Computed values

Task: estimate the PBEsol on HSE06 geometries result for the H–F complex (H<sub>i</sub>–F<sub>O</sub>) in monoclinic zirconium(IV) oxide (charge +1, spin 1/2, on the O site with 3 Zr at a mean 2.09 Å, about C1 symmetry, nucleus: Zr with 7 O at 2.08 to 2.25 Å, 3.25 Å from the atom with the most spin) (remark: not checked against measurements; this charge is never the stable one).
Answer: quadrupole coupling eQVzz/h of ⁹¹Zr -15.0 MHz